Simulation summary

Within derived from G0W0@r2SCAN, CaLa2GeCl4 (space group P-3m1) is found to have a bandgap calculated with G0W0 of 0.78 eV.